Simulation summary

r²SCAN run on Ca2GeSe4 (Pnma), (121) surface finished: surface energy σ = 0.47 J/m2
r²SCAN+U run on copper technetium oxide CuTcO4 (I-4, No. 82), (301) slab finished: surface energy σ = 0.18 J/m2
r²SCAN run on Bi12O17(CO3) (R3), (10-11) surface finished: surface energy σ = 0.55 J/m2
r²SCAN run on MnFeSi2 (P21), (210) surface finished: surface energy σ = 1.91 J/m2
r²SCAN run on beryllium aluminum fluoride Be2AlF7 (R-3, No. 148), (11-20) slab finished: surface energy σ = 0.83 J/m2
r²SCAN run on calcium zinc arsenide Ca2ZnAs2 (Pm, No. 6), (101) slab (remark: may be polar) finished: surface energy σ = 0.77 J/m2
r²SCAN+rVV10 run on lithium bismuth telluride LiBiTe2 (I41/amd, No. 141), (211) slab finished: surface energy σ = 0.35 J/m2
GGA-PBEsol run on titanium niobium nitride TiNbN2 (P63/mmc, No. 194), (20-21) slab finished: surface energy σ = 2.21 J/m2
r²SCAN run on Cd4Se3S(100) slab (Pmn21, No. 31) finished: surface energy σ = 0.35 J/m2
r²SCAN run on NaBaMgGeN3 (C2/m), (110) surface finished: surface energy σ = 0.72 J/m2
r²SCAN run on Cs6TlGaSb4 (P21/m), (101) surface finished: surface energy σ = 0.11 J/m2
r²SCAN run on hexagonal Pd2Ge (P-62m), (10-11) surface finished: surface energy σ = 1.37 J/m2
GGA-PBEsol run on Ti4Ag9C3 (R-3m), (0001) surface finished: surface energy σ = 0.97 J/m2
r²SCAN run on Zr5Mo intermetallic (C2/m, No. 12), (11-2) slab finished: surface energy σ = 1.70 J/m2
r²SCAN run on barium tin telluride BaSnTe2 (R-3m, No. 166), (0001) slab finished: surface energy σ = 0.22 J/m2
r²SCAN run on NaBi2TaO6 (Pa-3), (100) surface finished: surface energy σ = 0.77 J/m2
r²SCAN+rVV10 run on thallium arsenic selenide(321) slab (P213, No. 198) (remark: perhaps lowered by a distortion) finished: surface energy σ = 0.38 J/m2
r²SCAN run on Al2SbAs(110) slab (I-42d, No. 122) finished: surface energy σ = 0.73 J/m2
r²SCAN run on Nb4CAs3(10-11) slab (P63/mmc, No. 194) finished: surface energy σ = 2.15 J/m2
r²SCAN+U run on nickel platinum oxide NiPtO3 (C2/m, No. 12), (001) slab (remark: may be polar) finished: surface energy σ = 1.25 J/m2
r²SCAN+rVV10 run on wurtzite cadmium(II) selenide(10-10) slab (P63mc, No. 186) finished: surface energy σ = 0.43 J/m2
r²SCAN run on ruthenium osmium silicide Ru3OsSi4 (R3, No. 146), (10-10) slab (remark: may be polar) finished: surface energy σ = 2.53 J/m2
r²SCAN run on magnesium nickel rhodium phosphide MgNi3Rh3P4 (P-6m2, No. 187), (11-22) slab, no spin finished: surface energy σ = 1.32 J/m2
r²SCAN run on half-Heusler LiCaP(111) slab (remark: may be polar) finished: surface energy σ = 0.73 J/m2